Simulation summary

PBEsol run on Fe₃Ni in No. 139, Au_Fe center (site 1 of 2), 1 in every 27 substituted finished: DOS within ~0.4 eV of EF = 1.243 states/eV per atom, spin polarization near EF = -16.07 %, maximum local spin moment = 2.514 μB
r2SCAN run on Bi5SbS3Te6, Se substituting for Te (site 2 of 6) in a sheet, 1 in 12 (remark: doubtful: the cells may differ in a second way, such as a distortion that only some of them made, so their differences needn't come from the stated change) finished: electron affinity = 4.32 eV
HSE06 run on IrIn₂(100) surface in No. 140, film thickness 12.8 Å finished: calculated VBM–CBM gap = 0.00 eV
PBEsol run on Mg₃SSe₂(100) surface in No. 71, film thickness 7.6 Å finished: surface formation energy = 0.81 J/m²
r²SCAN+D3(BJ) run on Sr₅CaO₆ in No. 12, S_O center (site 2 of 2), 1 in every 24 substituted finished: ΔE_sub = 2.39 eV
PBEsol run on Sr₂AuSb(110) surface in No. 225, film thickness 13.7 Å finished: ionization potential (IP) = 3.18 eV
PBEsol run on CeSb(110) surface in No. 225, film thickness 13.3 Å finished: net magnetization = 0.41 Bohr magnetons per atom
r2SCAN run on Rb₄BeP₂(112̄0) surface in No. 166, film thickness 5.7 Å finished: surface formation energy = 0.23 J/m²
LDA run on In6PSb5 in C2, (100) surface, 20.4 Å film finished: ionization potential (IP) = 4.63 eV
r²SCAN+D3(BJ) run on AgH₃NBr in No. 11, C_N center, 1 in every 12 substituted finished: ΔE_sub = 2.65 eV
PBEsol run on MgNi3 in P63/mmc, (10-10) surface, 8.9 Å film finished: net magnetization = 0.29 Bohr magnetons per atom
r²SCAN+SOC run on AgZn₇Ga₄ in No. 164, Mg_Ag center, 1 in every 4 substituted finished: DOS within ~0.4 eV of EF = 0.257 states/eV per atom
HSE06 run on RbCl2 in I4/mmm, (100) surface, 6.7 Å film finished: mean nearest-neighbour (NN) spacing = 2.635 angstrom, film thickness measured between the outermost atomic centers = 4.300 angstrom, closest atom–atom distance = 2.049 angstrom
WC run on BeZnTe2 in Cm, (010) surface, 10.3 Å film (remark: doubtful: it includes the strain energy of another functional's geometry) finished: surface formation energy = 0.39 J/m²
PBEsol run on geikielite (MgTiO₃) in No. 148, H_O center, 1 in every 24 substituted finished: ΔE_sub = 5.05 eV
BEEF-vdW run on NbPtCu in P-6m2, (11-20) surface, 4.3 Å film (remark: doubtful: it includes the strain energy of another functional's geometry) finished: surface formation energy = 1.85 J/m²